DFT results

Co₂PtTe₄ (Fd3̄m, #227), neutral Te interstitial (Teᵢ), 28 atoms per supercell, pure elements as reference by PET-OMat-S (machine-learned potential) => formation energy 2.36 eV